First-principles data

[PET-OMat-S+D3(BJ) (machine-learned potential)] trigonal AlBN2 in P3m1, No. 156, neutral N monovacancy (next to 1 B), 36-atom host supercell, chemical potentials taken from the elemental phases: formation energy E_f = 3.6 eV
[PBE] trigonal Mo2Nb2TiN5 in P3m1, No. 156, neutral Nb monovacancy (site 2 of 2), 40-atom host supercell, chemical potentials taken from the elemental phases: formation energy E_f = 1.6 eV
[PBEsol] Sc2PbSnO6 in R3, neutral Sc vacancy (site 1 of 2), 30-atom cell, from the pure elements: formation energy E_f = 9.7 eV
[optB88-vdW] CsSi in Cmcm, neutral Cs vacancy, 36-atom cell, Cs-rich (remark: doubtful: it includes the strain energy of another functional's geometry): formation energy E_f = 1.1 eV